Calculated properties

## cubic YCu₂₆ (Fm3̄m, No. 225)
r²SCAN results
cell volume per atom: 12 A^3/atom

## tetragonal La₂AsSe (P4/mmm, No. 123)
r²SCAN+rVV10 results
cell volume per atom: 29 A^3/atom